Calculated properties

We ran PBEsol on Sc$_2$Se (I4/mmm) and found that its volume is 19 A^3/atom.
When Ta10MoW (P-1) is calculated with EAM (force field), the volume is 18 A^3/atom.
We ran LDA on InRb2KF4 (Pm, monoclinic) and found that its volume is 20 A^3/atom.
When CuSi$_2$P$_3$ (Imm2) ((100) plane strained biaxially by -3%) is calculated with PET-OMAD-S (machine-learned potential), the volume is 17 A^3/atom.